DFT results

CeNH in P4/nmm; r2SCAN meta-GGA; volume per atom: 14.3 Å^3/atom